Calculated properties

Compound	Space group	Functional	Y 4d projected DOS at the Fermi level (states/eV per Y atom)	Sn 5s projected DOS at the Fermi level (states/eV per Sn atom)	Sn 5p projected DOS at the Fermi level (states/eV per Sn atom)	C 2p projected DOS at the Fermi level (states/eV per C atom)
Y2MgSnC	P4/mmm	r²SCAN	0.15	0.002	0.083	0.064